DFT results

DFT (PBE) run on sodium aluminum silicide (NaAlSi) in #67, As(Si), 1-in-8 doping, with -1% equibiaxial strain parallel to (110) finished: lattice constant a = 5.787 Å, b = 5.952 Å, c lattice constant = 7.275 Å, ⟨d_NN⟩ (dopant site, 4-fold coordination) = 2.639 Å, volumetric strain based on volume per atom = 0.951 %
DFT (PBEsol) run on manganese telluride (MnTe) in #36 finished: lattice constant a = 4.376 Å, b = 7.380 Å, c lattice constant = 7.183 Å